Simulation summary

crystal, symmetry, system, functional, remark, substitutional energy [eV]
CoNiSi8Ti2, "Cmmm, No. 65", "Mn_Ti defect, 1 in every 4 substituted", DFT (PBE), -, 1.18
ZrNbN2, P-6m2, "C substituting for N, 1 in 18", DFT (PBE), -, 1.26
AlInO6Zn3, "R3m, No. 160", "Ga_Zn defect (site 1 of 3), 1 in every 12 substituted", r2SCAN+D4, doubtful, 0.07
BiSbTe3, -, "Sn_Bi defect in a sheet, 1 in every 4 substituted", r2SCAN meta-GGA, doubtful: it includes the strain energy of another functional's geometry, 0.37
boron nitride (BN), "P-6m2, No. 187", "C_N defect (site 2 of 2), 1 in every 18 substituted", DFT (PBEsol), doubtful: it includes the strain energy of another functional's geometry, 4.57
Mo4S5Te3, "P3m1, No. 156", "Ta_Mo defect (site 4 of 4), 1 in every 16 substituted", DFT (PBE), doubtful: it includes the strain energy of another functional's geometry, 0.03
As4Ga5Sb, "Cm, No. 8", "P_As defect (site 3 of 4), 1 in every 12 substituted", PBE+D3, doubtful: it includes the strain energy of another functional's geometry, -0.08
AlC2NbTi2, "P3m1, No. 156", "Mo_Nb defect (6-fold site), 1 in every 8 substituted", r2SCAN meta-GGA, doubtful: it includes the strain energy of another functional's geometry, 1.06
C2SiTi, "R3m, No. 160", "N_C defect (next to 1 Si and 3 Ti), 1 in every 14 substituted", r2SCAN meta-GGA, -, -2.41
Ag2S, Cmcm, "Cl substituting for S, under -2.4% of biaxial strain in the (001) plane, 1 in 8", PBE+D3(BJ), doubtful: it includes the strain energy of another functional's geometry, 1.29
S3SeSnTi, "P3m1, No. 156", "Te_Se defect, 1 in every 4 substituted", PBE+D3(BJ), -, 0.45
AlAs3Ga5P3, "Pm, No. 6", "Si_As defect (site 2 of 3), 1 in every 6 substituted", DFT-LDA, doubtful: it includes the strain energy of another functional's geometry, 1.62